- organosilicate glass (SiCOH) with 25% of its bridges as Si-CH₂-Si (Si₃₂C₁₆O₄₈H₃₂ model), reaction Si-C + NH3 → Si-NH2 + H-C of one molecule with one Si-C bond, one representative site, d(Si–C) = 1.87 Å, attacked Si bound to 2 O + 2 C, leaving C to 2 H + 2 Si, ∠Si–C–X = 108°, 108°, 120°: r²SCAN on r²SCAN+rVV10 geometries (remark: not checked against measurements; the glass is a bond-switching model) E(pre-reaction complex) − E(empty glass) − E(free molecule) -0.06 eV
- hydrogenated amorphous silicon carbonitride (SiCN:H) with 39% H (modelled as Si36N22C28H54), reaction Si-N + HF → Si-F + H-N of one molecule with one Si-N bond, at one 1.77 Å bond picked for a low transition state, with the attacked Si bonded to 1 H and 3 N, and the leaving N to 1 H and 2 Si at angles of 114° and 126° to the bond: r²SCAN on r²SCAN+rVV10 geometries (remark: not checked against measurements; the glass is a bond-switching model) E(pre-reaction complex) − E(empty glass) − E(free molecule) -0.61 eV
- a-SiBCN (8 at.% H, Si₂₈B₂₄N₅₄C₈H₁₀ supercell), reaction Si-N + H2 → Si-H + H-N of one molecule with one Si-N bond, one typical reaction site, bond length 1.77 Å, first shell of the attacked Si: 4 N, of the leaving N: 1 B and 2 Si at 110° and 130° to the bond: rev-vdW-DF2 on r²SCAN+rVV10 geometries (remark: not checked against measurements; the glass is a bond-switching model; this glass's gap and easiest reactions may be those of defects) E(pre-reaction complex) − E(empty glass) − E(free molecule) -0.19 eV
- phosphorus-doped oxide (PSG) with 1 P per 8 Si (Si₃₂P₄O₇₄ cell), reaction P-O + H2 → P-H + H-O of one molecule with one P-O bond, for one 1.55 Å P–O bond chosen for a low-energy transition state, attacked P bonded to 4 O, leaving O bonded to 1 P and 1 Si with a bond angle of 147°: r²SCAN on r²SCAN+rVV10 geometries (remark: not checked against measurements; the glass is a bond-switching model) E(pre-reaction complex) − E(empty glass) − E(free molecule) 0.07 eV